## YInSe2 (space group R-3m)
hybrid DFT (HSE06) results
calculated minimum direct band gap: 2.06 eV
calculated SOC-corrected band gap: 1.15 eV

## InVI3 (space group R3c)
r2SCAN+U+rVV10 results
formation energy from the elements: -0.56 eV per atom

## Zn₃TeSe₂O₄ (space group P2₁, monoclinic)
r2SCAN+rVV10 results
D_calc: 5.59 g cm⁻³
E_compound − E_competing phases: 70 meV/atom
atomization energy per atom: 3.55 eV per atom

## Al₃O₄ (space group P6₃/mmc, hexagonal)
DFT (r2SCAN) results
volume: 10.5 Å3/atom